Calculated properties

Within r²SCAN with HSE06 band edges, interstitial O in aragonite CaCO3 (space group Pnma) is found to have an emission bandwidth at 300 K for electron capture by a center of charge -1 of 1.05 eV.
Within hybrid DFT (HSE06), N-site C in sinoite (disilicon dinitride oxide) is found to have an emission bandwidth at 300 K for electron capture by a center of charge 0 of 0.77 eV.
N on O's site in Ba(OH)Br (space group Pnma) was studied in r²SCAN with HSE06 band edges, where its emission FWHM at 300 K for hole capture in charge state -1 equals 0.58 eV.
Within r²SCAN with HSE06 band edges, B-site Be in huntite-type holmium aluminum borate (9e Wyckoff site, (x, y, z) = (0.44, 0, 0.5)) (remark: further charges may be stable) is found to have an emission bandwidth at 300 K for electron capture by a center of charge 0 of 0.85 eV.
O vacancy in YBiO3 (space group R3c) was studied in r²SCAN with HSE06 band edges (remark: further charges may be stable), where its emission FWHM at 300 K for hole capture in charge state 0 equals 0.52 eV.
Sn on Na's site in K3Na2SnP3 (space group Cmce) (site 8d at 0.24 0 0) was studied in r²SCAN+rVV10 with HSE06 band edges, where its emission bandwidth at 300 K for electron capture by a center of charge +2 equals 0.36 eV.
Within r²SCAN+rVV10 with HSE06 band edges, Ni on Rh's site in RhSF (space group P3m1) (remark: further charges may be stable) is found to have an emission FWHM at 300 K for hole capture in charge state -1 of 0.29 eV.
Within r²SCAN with HSE06 band edges, Sb-site O in half-Heusler titanium cobalt antimonide is found to have an emission FWHM at 300 K for hole capture in charge state -2 of 0.23 eV.
Mg-site Sc in strontium magnesium fluoride (space group Cmc21, no. 36) was studied in r²SCAN with HSE06 band edges, where its emission FWHM at 300 K for hole capture in charge state 0 equals 0.85 eV.
Within r²SCAN+rVV10 with HSE06 band edges, an O monovacancy in anti-K2NiF4-type Ca4Bi2O (remark: further charges may be stable) is found to have an emission FWHM at 300 K for hole capture in charge state 0 of 0.28 eV.
Within r²SCAN with HSE06 band edges, Li in an interstitial position in berlinite (aluminum phosphate) (space group P3121, no. 152) (remark: further charges may be stable) is found to have an emission FWHM at 300 K for hole capture in charge state 0 of 1.24 eV.
Within r²SCAN+rVV10 with HSE06 band edges, S-site As in rubidium disulfide (space group P-62m, no. 189) (4h site at (1/3, 2/3, 0.18)) is found to have an emission FWHM at 300 K for hole capture in charge state -1 of 0.39 eV.
Zr-site Nb in lakargiite (calcium zirconate) was studied in DD-RSH-CAM, where its emission FWHM at 300 K for hole capture in charge state 0 equals 0.77 eV.
N on O's site in LiPrO2 (space group P21/c) (site 4e at 0.41 0.24 0.98) was studied in r²SCAN with HSE06 band edges, where its emission bandwidth at 300 K for electron capture by a center of charge 0 equals 0.59 eV.
Within r²SCAN with HSE06 band edges, Ca-site Li in calcium magnesium tungstate (space group P21/c, no. 14) is found to have an emission bandwidth at 300 K for electron capture by a center of charge 0 of 0.73 eV.
Pb on Bi's site in Bi6SeO12 (space group R-3) was studied in r²SCAN with HSE06 band edges, where its emission bandwidth at 300 K for electron capture by a center of charge 0 equals 0.55 eV.
Within r²SCAN with HSE06 band edges, a Se monovacancy in ZnAlAsSe (space group R3m, no. 160) (remark: further charges may be stable) is found to have an emission bandwidth at 300 K for electron capture by a center of charge +2 of 0.44 eV.
Within r²SCAN with HSE06 band edges, Zn on In's site in CrVO4-type InPO4 (space group Cmcm) (remark: further charges may be stable) is found to have an emission bandwidth at 300 K for electron capture by a center of charge 0 of 0.86 eV.
Within r²SCAN with HSE06 band edges, O-site Cl in BaMgTe2O7 (space group Ama2, no. 40) (8c site (0.01, 0.34, 0.81)) is found to have an emission FWHM at 300 K for hole capture in charge state -1 of 0.59 eV.
A N-on-S antisite defect in Hf2N2S (space group Immm, no. 71) was studied in r²SCAN with HSE06 band edges, where its emission bandwidth at 300 K for electron capture by a center of charge 0 equals 0.49 eV.
Within r²SCAN with HSE06 band edges, N-site C in ordered Na0.5Li0.5BNH5 (space group P-1, no. 2) (Wyckoff site 2i, x = 0.49, y = 0.22, z = 0.12) is found to have an emission FWHM at 300 K for hole capture in charge state -1 of 0.94 eV.
Within r²SCAN+rVV10 with HSE06 band edges, a Te-on-Cd antisite defect in ordered Cd0.75Zn0.25Te (space group I-42m, no. 121) (Wyckoff 4d, x = 0, y = 0.5, z = 0.25) is found to have an emission bandwidth at 300 K for electron capture by a center of charge +1 of 0.35 eV.
Within r²SCAN with HSE06 band edges, H on O's site in rutile TiO2 (space group P42/mnm) (remark: further charges may be stable) is found to have an emission FWHM at 300 K for hole capture in charge state 0 of 0.55 eV.
The I self-interstitial in lead bromide iodide (space group Pnma, no. 62) was studied in r²SCAN+rVV10 with HSE06 band edges (remark: further charges may be stable), where its emission bandwidth at 300 K for electron capture by a center of charge 0 equals 0.49 eV.
Within r²SCAN with HSE06 band edges, O-site N in Nb9O21(PO4) (space group I-4, no. 82) (8g (0.05, 0.12, -0.0)) (remark: By its imaginary polar vibration the perfect crystal would distort at 0 K, and these numbers are for the undistorted form) is found to have an emission bandwidth at 300 K for electron capture by a center of charge 0 of 0.73 eV.
Within r²SCAN+rVV10 with HSE06 band edges, Zn on P's site in Sr2ZnP2 (space group Cmc21) (site 4a at 0 0.17 0.72) (remark: further charges may be stable) is found to have an emission bandwidth at 300 K for electron capture by a center of charge +1 of 0.32 eV.
Within r²SCAN with HSE06 band edges, O vacancy in Sc2O2S (space group P63/mmc) (remark: further charges may be stable) is found to have an emission bandwidth at 300 K for electron capture by a center of charge +2 of 0.45 eV.
Within r²SCAN with HSE06 band edges, B-site Be in KBOF2 (space group P21/c, no. 14) (4e Wyckoff site, (x, y, z) = (0.08, 0.15, 0.18)) is found to have an emission bandwidth at 300 K for electron capture by a center of charge 0 of 1.06 eV.
Cl-site S in bismoclite (bismuth oxychloride) was studied in r²SCAN+rVV10 with HSE06 band edges (remark: further charges may be stable), where its emission bandwidth at 300 K for electron capture by a center of charge 0 equals 0.50 eV.
Within r²SCAN with HSE06 band edges, Te-site Co in Bi3(TeO6)(BO3) (space group P63, no. 173) (remark: further charges may be stable) is found to have an emission FWHM at 300 K for hole capture in charge state -3 of 0.48 eV.
Within r²SCAN+rVV10 with HSE06 band edges, Sn-site Cr in MgGa2SnAs4 (space group I-42m, no. 121) (remark: further charges may be stable) is found to have an emission bandwidth at 300 K for electron capture by a center of charge 0 of 0.23 eV.
Within r²SCAN with HSE06 band edges, S-site F in CdGaPS (space group R3m, no. 160) (remark: further charges may be stable) is found to have an emission FWHM at 300 K for hole capture in charge state -1 of 0.36 eV.